Simulation summary

tetragonal TaCu₂LiS₄ [P4̄2m] by G0W0+BSE → binding energy of the lowest direct exciton 0.786 eV, refractive index at 589 nm with excitons 2.486
orthorhombic Cu₂BaSi (100) [Pmmn], slab thickness = 6.2 Å by DFT (PBEsol) → calculated band gap 0.00 eV
Cu2CdSiS4 [Pmn21], Ca substituting for Cu, 1 in 8 by DFT (r2SCAN) → lattice constant a 7.824 Å, lattice constant b 6.507 Å, lattice constant c 6.244 Å, mean distance from the doped site to its 4 nearest neighbours 2.700 Å, change in volume per atom 3.939 %
hexagonal Al₃Ti₁₀Sb₃ [P6̄2m], neutral antimony vacancy (V_Sb), 32 atoms per supercell by hybrid DFT (HSE06) → density of states within about 0.4 eV of the Fermi level 0.625 states/eV per atom